DFT results

YHf4C5 (space group I4/m) by r2SCAN => net moment 0.00 μB per atom